DFT results

1. wurtzite aluminium nitride, Zr-for-Al substitution paired with a Ti-for-Al substitution (Zr_Al–Ti_Al), charge +1, spin 1/2, about Cs symmetry, nucleus: Al with 4 N at 1.86 to 1.90 Å, 3.23 Å from the atom with the most spin, mean of 2 alike: PBEsol on HSE06 geometries ²⁷Al nuclear quadrupole coupling constant (NQCC) -3.12 MHz, Voronoi spin population of the atom 0.007 electrons